Calculated properties

* bare Ta(110) surface, C atom (in C14H17Ru; bonded to H, 2 C and Ru; one of 4 alike) of reacted Ru(EtCp)2 (split into C14H17Ru (on Ta) and H (on Ta)), at a coverage of 0.81/nm²: PBEsol ΔSCF on r2SCAN+rVV10 geometries (remark: its lab check passed, but had no case like this; other products may be lower; a charge-transfer final state, so the main line may lie higher) C 1s core-level binding energy (CLBE, Fermi-level reference, aligned to one measured peak) 284.63 eV